Simulation summary

2×1-reconstructed Ge(001), otherwise H-terminated, reaction InCl3(g) → InCl2* + Cl* (dissociative adsorption) at the two atoms of one dimer (bare Ge and bare Ge), 2.56 nm² simulation cell | RPBE//r²SCAN+rVV10 (remark: r2SCAN+rVV10 missed its lab check on barriers; a higher saddle may lie on the way; no saddle was found) | ΔE‡ (from the start of the path) 0.09 eV